Simulation summary

Compound, Space group, Functional, Ratio of absorption cross-section to particle volume for a small sphere suspended in water at wavelengths of 400 to 700 nm [μm²/μm³], Ratio of absorption cross-section to particle volume for a small sphere suspended in water at wavelengths of 700 to 1350 nm [μm²/μm³]
CoNiSi4, R-3m, r2SCAN, 10, 13